Computed values

compound & system & method & remark & segregation energy from the same sort of site in bulk TiSi$_{2}$ (negative if bound) at the most stable site [eV] \\
\hline
Ru substituting for Si at the (101) twin boundary in C54 TiSi$_{2}$ & 1.24 solute atoms per nm², with a the shortest axis and c the longest & DFT (PBEsol) & not checked against measurements & -0.89 \\